Simulation summary

Hg1 Pb2 S5 Sn2 (Cm, No. 8) | rev-vdW-DF2 | V/N: 26.5 Å3/atom